Simulation summary

According to r²SCAN, Al<sub>2</sub>S<sub>2</sub>Se (space group Imm2, No. 44) has a lowest optical phonon at the zone centre (negative if imaginary) of 63.96 cm⁻¹, a mean lattice thermal conductivity at 300 K of 15.75 W/(m K) and a mean lattice thermal conductivity at 300 K with a single isotope of each element of 16.48 W/(m K).
According to HSE, HfTiAg (space group P4/nmm, No. 129) has a lowest optical phonon at the zone centre (negative if imaginary) of 73.56 cm⁻¹.
According to rVV10, W<sub>2</sub>SeS<sub>2</sub>Te (space group Cm, No. 8) (-1% uniaxial strain along [001]) has a lowest optical phonon at the zone centre (negative if imaginary) of 19.68 cm⁻¹.
According to SOGGA11, PbSn5Se6 (space group C2/m) (+3.6% shear strain between [001] and [010]) has a lowest optical phonon at the zone centre (negative if imaginary) of 56.16 cm⁻¹.
At the HSE level, AgInSn<sub>2</sub> (space group P4/mmm, No. 123) shows a lowest optical phonon at the zone centre (negative if imaginary) of 32.06 cm⁻¹.
According to HSE, CaLa<sub>2</sub>PtN (space group P4/mmm, No. 123) has a lowest optical phonon at the zone centre (negative if imaginary) of -46.28 cm⁻¹.
According to HISS, Zr<sub>2</sub>InGa (space group P4/mmm, No. 123) has a lowest optical phonon at the zone centre (negative if imaginary) of 100.5 cm⁻¹.
At the PET-MAD-S 1.6 (machine-learned potential) level, SiGe (space group P3m1) (+4.5% biaxial strain in the (0001) plane, other dimensions held) shows a lowest optical phonon at the zone centre (negative if imaginary) of 57.65 cm⁻¹.
According to SOGGA, Mg<sub>7</sub>Zn (space group Fm-3m, No. 225) has a lowest optical phonon at the zone centre (negative if imaginary) of 81.20 cm⁻¹.
At the r²SCAN level, PbO<sub>2</sub> (space group I4<sub>1</sub>/amd, No. 141) (-3% biaxial strain in the (100) plane) shows a lowest optical phonon at the zone centre (negative if imaginary) of 79.16 cm⁻¹.
At the HSE level, Ta<sub>5</sub>Zr (space group Cmmm, No. 65) (on the lattice of Ta5Nb) shows a lowest optical phonon at the zone centre (negative if imaginary) of 12.45 cm⁻¹.
According to PET-OMat-S (machine-learned potential), Hf2Mo (space group I4/mmm) (on the lattice of Ti2Mo) has a lowest optical phonon at the zone centre (negative if imaginary) of 127.2 cm⁻¹.
According to HSE, V<sub>2</sub>Pt<sub>3</sub>Zn (space group P4/mmm, No. 123) (+1.5% uniaxial strain along [001], other dimensions held) has a lowest optical phonon at the zone centre (negative if imaginary) of 63.90 cm⁻¹.
According to PET-MAD-S 1.6 (machine-learned potential), HfNb3AuIn (space group P1) has a lowest optical phonon at the zone centre (negative if imaginary) of 54.93 cm⁻¹.
At the GGA-PBEsol level, Pb<sub>2</sub>VO<sub>4</sub> (space group I4/mmm, No. 139) shows a lowest optical phonon at the zone centre (negative if imaginary) of -44.77 cm⁻¹.
According to HSE, Pd<sub>4</sub>AuSn (space group C2/m, No. 12) (+1.5% uniaxial strain along [001], other dimensions held) has a lowest optical phonon at the zone centre (negative if imaginary) of 90.57 cm⁻¹.
At the GGA-PBEsol level, BaPbO<sub>3</sub> (space group R-3, No. 148) shows a lowest optical phonon at the zone centre (negative if imaginary) of 91.31 cm⁻¹, a mean electronic relative permittivity of 4.957, a long-wavelength refractive index (mean over directions) of 2.226 and a birefringence (extraordinary less ordinary index) of -0.185.
At the GGA-PBEsol level, CdZn<sub>3</sub>Se<sub>3</sub>Te (space group R3m, No. 160) shows a lowest optical phonon at the zone centre (negative if imaginary) of 30.51 cm⁻¹.
At the MACE-MPA-0 (machine-learned potential) level, EuBi<sub>2</sub>O<sub>4</sub>I (space group P4/mmm, No. 123) shows a lowest optical phonon at the zone centre (negative if imaginary) of 26.81 cm⁻¹.
At the HSE level, Ba<sub>2</sub>InPO<sub>6</sub> (space group Fm-3m, No. 225) shows a lowest optical phonon at the zone centre (negative if imaginary) of 142.5 cm⁻¹.
According to r²SCAN, ZnAl<sub>4</sub>As<sub>4</sub>S (space group R3m, No. 160) has a lowest optical phonon at the zone centre (negative if imaginary) of 53.41 cm⁻¹.
According to LDA, GeS<sub>2</sub> (space group P2<sub>1</sub>/c, No. 14) (on the lattice of SiS2) has a lowest optical phonon at the zone centre (negative if imaginary) of 62.92 cm⁻¹.
According to MACE-MPA-0 (machine-learned potential), Ge<sub>3</sub>C (space group R-3m, No. 166) (+2.4% biaxial strain in the (0001) plane) has a lowest optical phonon at the zone centre (negative if imaginary) of 37.24 cm⁻¹.
According to r²SCAN, AgCuAl<sub>2</sub>O<sub>4</sub> (space group P-6m2, No. 187) (-1.2% biaxial strain in the (0001) plane) has a lowest optical phonon at the zone centre (negative if imaginary) of 63.55 cm⁻¹, a mean electronic relative permittivity of 5.363, a long-wavelength refractive index (mean over directions) of 2.316 and a birefringence (extraordinary less ordinary index) of -0.219.
According to PET-OMat-S (machine-learned potential), Ga<sub>3</sub>Al<sub>2</sub>N<sub>4</sub>P (space group Cm, No. 8) has a lowest optical phonon at the zone centre (negative if imaginary) of 99.99 cm⁻¹.
According to PET-MAD-S 1.6 (machine-learned potential), BaVN<sub>3</sub> (space group Cmcm, No. 63) (at 4 GPa) has a lowest optical phonon at the zone centre (negative if imaginary) of -123.2 cm⁻¹.
According to r²SCAN, V<sub>2</sub>Mn<sub>3</sub>Si (space group R-3m, No. 166) (remark: doubtful) has a lowest optical phonon at the zone centre (negative if imaginary) of 83.66 cm⁻¹.
According to PET-MAD-S 1.6 (machine-learned potential), LiZr3 (space group Cmcm) has a lowest optical phonon at the zone centre (negative if imaginary) of 46.22 cm⁻¹.
According to PET-MAD-S 1.6 (machine-learned potential), zincblende BP (space group F-43m, No. 216) (-0.8% uniaxial strain along [001]) has a lowest optical phonon at the zone centre (negative if imaginary) of 807.6 cm⁻¹.
At the HSE level, AgYSn<sub>2</sub> (space group P4/mmm, No. 123) shows a lowest optical phonon at the zone centre (negative if imaginary) of 61.28 cm⁻¹.
According to r2SCAN+rVV10, Ge<sub>3</sub>S<sub>4</sub>Te<sub>2</sub> (space group P-3m1, No. 164) (on the lattice of Hf3S4Te2) has a lowest optical phonon at the zone centre (negative if imaginary) of 15.56 cm⁻¹.
According to GGA-PBEsol, Mg<sub>2</sub>ScPd<sub>2</sub> (space group C2/m, No. 12) has a lowest optical phonon at the zone centre (negative if imaginary) of 84.61 cm⁻¹, an electron-phonon coupling constant λ of 0.221 and an electrons' mean free path at 300 K of 10.14 nm.